Relaxed structures from a DFT study of the etch step (*Ge)(*GeH)2Ge• + FNO(g) → (*Ge)(*GeH)2GeF + NO(g) (the dangling bond taking F from FNO) on Ge(110), with one H on each top Ge atom

They can include metastable forms, forms that only their symmetry keeps from distorting, and reference structures, such as a clean host or a free molecule. Many lattices were held, and may come from another functional. Learned potentials proposed many of the starting structures, and made any amorphous part.

A slab (1 F, 60 Ge, 23 H, 1 N and 1 O atoms, net moment 1 μB), relaxed in r2SCAN+rVV10 with the first 24 atoms held:
86
Lattice="11.9997 0 0 0 11.3135 0 0 0 27.5" pbc="T T F"
H 2 0.518 6
H 6 0.518 6
H 10 0.518 6
H 0 3.724 6
H 4 3.724 6
H 8 3.724 6
H 2 6.175 6
H 6 6.175 6
H 10 6.175 6
H 0 9.381 6
H 4 9.381 6
H 8 9.381 6
Ge 2 1.414 7.253
Ge 6 1.414 7.253
Ge 10 1.414 7.253
Ge 0 2.828 7.253
Ge 4 2.828 7.253
Ge 8 2.828 7.253
Ge 2 7.071 7.253
Ge 6 7.071 7.253
Ge 10 7.071 7.253
Ge 0 8.485 7.253
Ge 4 8.485 7.253
Ge 8 8.485 7.253
Ge 2.001 0.001 9.239
Ge 10.002 0.001 9.238
Ge 0.001 4.244 9.237
Ge 4 4.245 9.236
Ge 8.001 4.246 9.235
Ge 2 5.658 9.239
Ge 6 5.657 9.239
Ge 10.002 5.657 9.238
Ge 0.001 9.901 9.237
Ge 3.998 9.898 9.238
Ge 8.004 9.899 9.237
Ge 6 11.306 9.23
Ge 1.999 1.411 11.237
Ge 5.999 1.414 11.218
Ge 10.001 1.413 11.236
Ge 0.001 2.831 11.234
Ge 3.998 2.83 11.232
Ge 8 2.829 11.231
Ge 1.998 7.066 11.238
Ge 6 7.066 11.238
Ge 10.003 7.065 11.237
Ge 0 8.487 11.234
Ge 3.999 8.483 11.234
Ge 8.002 8.482 11.231
Ge 0.003 4.233 13.241
Ge 4.001 4.246 13.232
Ge 8.001 4.24 13.232
Ge 1.996 5.66 13.242
Ge 6.003 5.662 13.245
Ge 10.006 5.654 13.238
Ge 0.001 9.894 13.238
Ge 3.996 9.889 13.238
Ge 8.008 9.885 13.235
Ge 2.001 11.311 13.234
Ge 6.003 11.29 13.199
Ge 10 11.311 13.231
Ge 6.001 1.468 15.126
Ge 1.998 1.413 15.222
Ge 10.009 1.41 15.221
Ge 0.002 2.805 15.223
Ge 3.978 2.821 15.22
Ge 8.028 2.817 15.223
Ge 2.005 7.088 15.222
Ge 6.005 7.091 15.225
Ge 9.998 7.082 15.216
Ge 0 8.468 15.219
Ge 4.004 8.476 15.227
Ge 8.005 8.477 15.226
F 5.99 0.37 16.529
H 2.012 0.511 16.479
H 10 0.506 16.476
H 0.001 3.708 16.481
H 4.009 3.716 16.483
H 8.002 3.724 16.477
H 2 6.175 16.474
H 6.002 6.179 16.477
H 10.001 6.173 16.47
H 3.997 9.389 16.474
H 8.02 9.397 16.468
H 11.995 9.377 16.474
N 7.031 10.607 18.814
O 6.044 10.046 18.996

A slab (1 F, 60 Ge, 23 H, 1 N and 1 O atoms, net moment 1 μB), relaxed in r2SCAN+rVV10 with the first 24 atoms held:
86
Lattice="11.9997 0 0 0 11.3135 0 0 0 27.5" pbc="T T F"
H 2 0.518 6
H 6 0.518 6
H 10 0.518 6
H 0 3.724 6
H 4 3.724 6
H 8 3.724 6
H 2 6.175 6
H 6 6.175 6
H 10 6.175 6
H 0 9.381 6
H 4 9.381 6
H 8 9.381 6
Ge 2 1.414 7.253
Ge 6 1.414 7.253
Ge 10 1.414 7.253
Ge 0 2.828 7.253
Ge 4 2.828 7.253
Ge 8 2.828 7.253
Ge 2 7.071 7.253
Ge 6 7.071 7.253
Ge 10 7.071 7.253
Ge 0 8.485 7.253
Ge 4 8.485 7.253
Ge 8 8.485 7.253
Ge 2.001 0.003 9.238
Ge 6 0.001 9.237
Ge 10 0.003 9.239
Ge -0.001 4.245 9.236
Ge 3.998 4.245 9.236
Ge 7.999 4.244 9.236
Ge 1.998 5.658 9.238
Ge 5.999 5.657 9.239
Ge 9.999 5.658 9.239
Ge 0.001 9.904 9.235
Ge 4.001 9.901 9.235
Ge 8 9.902 9.235
Ge 1.999 1.412 11.237
Ge 5.998 1.415 11.237
Ge 10.002 1.414 11.237
Ge 0.002 2.835 11.234
Ge 3.999 2.832 11.236
Ge 7.999 2.828 11.234
Ge 2.002 7.071 11.234
Ge 6 7.07 11.235
Ge 9.999 7.072 11.235
Ge 0.001 8.489 11.23
Ge 4 8.49 11.232
Ge 7.999 8.49 11.231
Ge 0.005 4.249 13.233
Ge 3.998 4.248 13.231
Ge 7.999 4.24 13.23
Ge 1.999 5.676 13.244
Ge 6.001 5.656 13.236
Ge 10.003 5.66 13.235
Ge 0.001 9.894 13.234
Ge 4.003 9.893 13.236
Ge 7.998 9.9 13.231
Ge 2.003 11.31 13.234
Ge 10.001 11.312 13.234
Ge 5.998 0.004 13.253
Ge 2.002 1.436 15.205
Ge 10.001 1.429 15.21
Ge 0 2.819 15.208
Ge 4.014 2.806 15.216
Ge 7.988 2.799 15.217
Ge 2.004 7.086 15.239
Ge 6.002 7.084 15.215
Ge 9.997 7.084 15.217
Ge -0.001 8.466 15.214
Ge 4.005 8.473 15.221
Ge 7.999 8.474 15.21
Ge 5.998 1.4 15.253
H 1.994 0.533 16.464
H 10.013 0.525 16.469
H 0.001 3.719 16.469
H 3.997 3.72 16.467
H 8.004 3.717 16.465
H 1.999 6.147 16.465
H 6.007 6.176 16.471
H 9.997 6.177 16.472
H 4.038 9.401 16.46
H 7.996 9.386 16.463
H 11.969 9.395 16.456
N 1.807 9.696 18.296
F 1.914 8.142 18.418
O 1.469 10.141 19.278

A slab (1 F, 60 Ge, 23 H, 1 N and 1 O atoms, net moment 1 μB), relaxed in r2SCAN+rVV10 with the first 24 atoms held:
86
Lattice="11.9997 0 0 0 11.3135 0 0 0 27.5" pbc="T T F"
H 2 0.518 6
H 6 0.518 6
H 10 0.518 6
H 0 3.724 6
H 4 3.724 6
H 8 3.724 6
H 2 6.175 6
H 6 6.175 6
H 10 6.175 6
H 0 9.381 6
H 4 9.381 6
H 8 9.381 6
Ge 2 1.414 7.253
Ge 6 1.414 7.253
Ge 10 1.414 7.253
Ge 0 2.828 7.253
Ge 4 2.828 7.253
Ge 8 2.828 7.253
Ge 2 7.071 7.253
Ge 6 7.071 7.253
Ge 10 7.071 7.253
Ge 0 8.485 7.253
Ge 4 8.485 7.253
Ge 8 8.485 7.253
Ge 2.002 0.002 9.238
Ge 6.001 0 9.238
Ge 10.001 0.003 9.239
Ge 3.998 4.245 9.236
Ge 7.998 4.245 9.235
Ge 11.999 4.245 9.236
Ge 1.998 5.658 9.24
Ge 5.999 5.657 9.239
Ge 9.999 5.657 9.238
Ge 0.001 9.902 9.235
Ge 4.001 9.901 9.234
Ge 8.002 9.901 9.236
Ge 2 1.414 11.235
Ge 6 1.418 11.235
Ge 10.002 1.415 11.237
Ge 0.002 2.835 11.235
Ge 3.999 2.833 11.236
Ge 8.001 2.83 11.232
Ge 2.002 7.069 11.239
Ge 6.001 7.067 11.237
Ge 10 7.069 11.235
Ge 0.001 8.487 11.23
Ge 4.002 8.487 11.229
Ge 8 8.488 11.233
Ge 9.999 0 13.233
Ge 0.004 4.243 13.24
Ge 4.002 4.241 13.237
Ge 7.999 4.238 13.231
Ge 2 5.667 13.25
Ge 6.002 5.656 13.241
Ge 10.003 5.658 13.237
Ge 0 9.899 13.226
Ge 4.005 9.896 13.226
Ge 7.998 9.898 13.232
Ge 2.004 11.31 13.23
Ge 6 0.006 13.251
Ge 2.006 1.423 15.21
Ge 10.002 1.426 15.213
Ge 0.005 2.809 15.215
Ge 4.016 2.799 15.226
Ge 7.991 2.799 15.22
Ge 2.008 7.103 15.228
Ge 6.001 7.087 15.217
Ge 9.998 7.085 15.215
Ge 4.011 8.485 15.214
Ge 8 8.476 15.215
Ge 11.995 8.475 15.206
Ge 6.003 1.397 15.255
H 1.995 0.507 16.463
H 10.011 0.518 16.469
H 0.008 3.707 16.477
H 3.995 3.722 16.47
H 8.008 3.721 16.466
H 1.999 6.2 16.488
H 5.998 6.186 16.477
H 10.006 6.182 16.473
H 4.039 9.41 16.452
H 8.001 9.389 16.466
H 11.967 9.396 16.452
N 1.987 9.936 18.419
F 3.395 10.431 18.831
O 1.245 10.133 19.25

A slab (1 F, 60 Ge, 23 H, 1 N and 1 O atoms, net moment 1 μB), relaxed in r2SCAN+rVV10 with the first 24 atoms held:
86
Lattice="11.9997 0 0 0 11.3135 0 0 0 27.5" pbc="T T F"
H 2 0.518 6
H 6 0.518 6
H 10 0.518 6
H 0 3.724 6
H 4 3.724 6
H 8 3.724 6
H 2 6.175 6
H 6 6.175 6
H 10 6.175 6
H 0 9.381 6
H 4 9.381 6
H 8 9.381 6
Ge 2 1.414 7.253
Ge 6 1.414 7.253
Ge 10 1.414 7.253
Ge 0 2.828 7.253
Ge 4 2.828 7.253
Ge 8 2.828 7.253
Ge 2 7.071 7.253
Ge 6 7.071 7.253
Ge 10 7.071 7.253
Ge 0 8.485 7.253
Ge 4 8.485 7.253
Ge 8 8.485 7.253
Ge 2 0.002 9.239
Ge 10 0.002 9.239
Ge 3.997 4.245 9.236
Ge 7.998 4.245 9.236
Ge 11.998 4.244 9.236
Ge 1.996 5.658 9.239
Ge 5.997 5.657 9.239
Ge 9.999 5.657 9.238
Ge 0 9.902 9.237
Ge 3.998 9.9 9.235
Ge 8.001 9.9 9.235
Ge 6 11.31 9.235
Ge 1.997 1.411 11.238
Ge 5.998 1.418 11.228
Ge 10 1.412 11.237
Ge 0 2.832 11.233
Ge 3.996 2.831 11.235
Ge 8 2.83 11.235
Ge 1.998 7.068 11.236
Ge 5.998 7.067 11.237
Ge 10 7.069 11.235
Ge -0.001 8.491 11.236
Ge 3.998 8.485 11.23
Ge 7.999 8.485 11.23
Ge 2 0.005 13.24
Ge 9.996 0.001 13.236
Ge -0.001 4.24 13.237
Ge 3.996 4.235 13.238
Ge 7.997 4.242 13.232
Ge 1.996 5.661 13.24
Ge 5.994 5.652 13.238
Ge 10.003 5.66 13.236
Ge -0.001 9.901 13.238
Ge 3.995 9.894 13.23
Ge 8 9.892 13.231
Ge 5.998 11.305 13.234
Ge 1.996 1.428 15.225
Ge 5.996 1.431 15.199
Ge 9.995 1.428 15.217
Ge 4 2.808 15.238
Ge 7.991 2.81 15.226
Ge 11.996 2.815 15.218
Ge 1.998 7.088 15.221
Ge 5.997 7.081 15.217
Ge 10.002 7.084 15.217
Ge 4.001 8.473 15.213
Ge 7.998 8.466 15.21
Ge 11.998 8.476 15.219
H 1.985 0.517 16.477
H 10 0.519 16.472
H 4.007 3.725 16.481
H 7.989 3.721 16.477
H 11.992 3.721 16.474
H 1.996 6.181 16.476
H 5.998 6.177 16.474
H 10.003 6.177 16.473
H 4.011 9.392 16.462
H 7.996 9.38 16.461
H 11.994 9.381 16.476
O 7.117 0.396 18.062
F 5.488 1.895 18.299
N 6.233 0.576 18.754

A slab (1 F, 60 Ge, 23 H, 1 N and 1 O atoms, net moment 1 μB), relaxed in r2SCAN+rVV10 with the first 24 atoms held:
86
Lattice="11.9997 0 0 0 11.3135 0 0 0 27.5" pbc="T T F"
H 2 0.518 6
H 6 0.518 6
H 10 0.518 6
H 0 3.724 6
H 4 3.724 6
H 8 3.724 6
H 2 6.175 6
H 6 6.175 6
H 10 6.175 6
H 0 9.381 6
H 4 9.381 6
H 8 9.381 6
Ge 2 1.414 7.253
Ge 6 1.414 7.253
Ge 10 1.414 7.253
Ge 0 2.828 7.253
Ge 4 2.828 7.253
Ge 8 2.828 7.253
Ge 2 7.071 7.253
Ge 6 7.071 7.253
Ge 10 7.071 7.253
Ge 0 8.485 7.253
Ge 4 8.485 7.253
Ge 8 8.485 7.253
Ge 0.001 4.245 9.234
Ge 4.002 4.246 9.234
Ge 7.998 4.246 9.235
Ge 2.001 5.659 9.236
Ge 6 5.663 9.246
Ge 9.999 5.658 9.235
Ge 0.001 9.905 9.234
Ge 4.002 9.895 9.244
Ge 8.001 9.894 9.245
Ge 2.006 11.311 9.236
Ge 6.002 11.306 9.231
Ge 9.996 11.311 9.235
Ge 2.007 1.405 11.234
Ge 6.001 1.397 11.23
Ge 9.997 1.405 11.233
Ge 0.002 2.811 11.216
Ge 4.009 2.825 11.225
Ge 7.994 2.823 11.227
Ge 1.998 7.076 11.226
Ge 6.001 7.079 11.247
Ge 10.004 7.074 11.225
Ge 0.002 8.496 11.23
Ge 3.999 8.495 11.255
Ge 8.005 8.494 11.256
Ge 0.001 4.218 13.204
Ge 4.005 4.27 13.2
Ge 7.995 4.268 13.202
Ge 1.982 5.646 13.203
Ge 10.019 5.646 13.205
Ge 0.002 9.885 13.248
Ge 2 11.307 13.236
Ge 6 11.27 13.229
Ge 10.004 11.308 13.235
Ge 6.001 5.699 13.271
Ge 3.986 9.878 13.283
Ge 8.016 9.881 13.283
Ge 6.004 1.565 15.051
Ge 1.997 1.424 15.213
Ge 10.017 1.423 15.213
Ge 0.007 2.824 15.206
Ge 3.957 2.864 15.195
Ge 8.057 2.864 15.202
Ge 2.004 7.039 15.186
Ge 10 7.042 15.185
Ge 0.003 8.421 15.203
Ge 6.003 7.119 15.28
Ge 3.973 8.466 15.277
Ge 8.031 8.467 15.277
F 5.995 10.336 15.984
H 1.963 6.108 16.426
H 10.038 6.113 16.426
H 2.02 0.542 16.484
H 9.994 0.537 16.482
H 0.005 3.737 16.456
H 4.01 3.747 16.465
H 8.002 3.745 16.473
H 6.002 6.159 16.497
H 0.003 9.318 16.466
H 3.783 9.304 16.552
H 8.223 9.303 16.553
N 5.946 0.584 16.928
O 6.817 0.613 17.699
